First-principles data

crystal & system & theory & remark & result \\
\hline
cubic yttrium(III) oxide & Si–F defect pair (SiY–FO), charge -2, on the Y site with 6 O at 2.25 to 2.33 Å, atom: Si with 2 O at 1.77 to 1.79 Å, part of the defect & PBEsol ΔSCF on r2SCAN geometries & such values missed their lab check; the frozen core may make Si's shifts 10 to 20% too large & Si 2p core-level binding energy shift relative to substitutional Si on the Y site in charge state +1 -3.51 eV \\
epitaxial Si on Si0.75Ge0.25(001) strained to the substrate lattice & Si atom (bonded to 1 H at 1.70 Å and 4 Si at 2.35 to 2.54 Å; bonded to the added H; 0.9 Å into the Si from the interface) at interstitial H (charge -1; 1.9 Å into the Si from the interface) in a stack & r2SCAN ΔSCF on HSE06 geometries & atoms' shifts narrowly missed their lab check; one small model of the interface; the frozen core made Si's shifts 12% too large in test molecules & Si 2p CLS vs. the same atom with the defect absent -0.43 eV \\
SiO2/Si(001) interface & Si atom (bonded to 3 O at 1.63 to 1.65 Å and 1 B at 2.02 Å; bonded to the added B; 0.3 Å into the Si from the interface) at a Si dangling bond (backed by three Si, a model of the Pb1 centre) with B in place of the Si (charge -1; spin moment 1 μB; 1.0 Å into the Si from the interface) in a stack & HSE06 ΔSCF & atoms' shifts narrowly missed their lab check; one small model of the interface; the mean of any spin-split line; the frozen core made Si's shifts 12% too large in test molecules & Si 2p CLS vs. the average BE inside defect-free Si 1.34 eV \\
SiO2/Si0.75Ge0.25(001) system with the in-plane lattice parameter fixed to that of Si & Si atom (bonded to 3 Si at 2.34 to 2.36 Å and 1 Ge at 2.37 Å; 4.9 Å from the defect's centre; 7.6 Å into the Si0.75Ge0.25 from the interface) at interstitial H (charge +1; 6.8 Å into the Si0.75Ge0.25 from the interface) in a stack & HSE06 ΔSCF & atoms' shifts narrowly missed their lab check; one small model of the interface; the alloy is an ordered stand-in; the frozen core made Si's shifts 12% too large in test molecules & Si 2p CLS vs. the same atom with the defect absent 0.26 eV \\